formula & system & functional & shortest N-Cu bond length between adsorbate and surface [Å] \\
\hline
atomic N/Cu(110), clean surface & 0.93 adsorbates per nm² & vdW-DF2 & 2.00 \\